α-cristobalite SiO<sub>2</sub>(101) slab bearing 4.9 single silanols (≡Si-OH) per square nanometer of surface, band of the O-H stretch of hydrogen-bonded OH bonded to Si (the highest in wavenumber of 3 such; one mode per cell) at the reacting site after the step O-SiMe3* + Sn(NMe2)4 → O-Sn(NMe2)3* + SiMe3(NMe2) (earlier: SiMe3(NMe2) binds at O-H and loses NMe2 as HNMe2), cell covering 1.6 square nanometres
functional: r2SCAN+rVV10
remark: such values missed their lab check in r2SCAN+rVV10; the product may have lower forms; rough for a hydrogen-bonded group
Morse-estimated fundamental ν<sub>01</sub>: 3387 cm^-1